Computed values

At the r²SCAN+U level, NiO6Pt3 (Cmmm, no. 65) shows an electron effective mass of 1.10 m_e.
At the r²SCAN+U level, AcGeMoO6 (P312, no. 149) shows an electron effective mass of 6.40 m_e.